First-principles data

Calculations on ordered Hf0.25Zr0.75N [#221] with HSEsol yield a calculated Eg of 0.00 eV.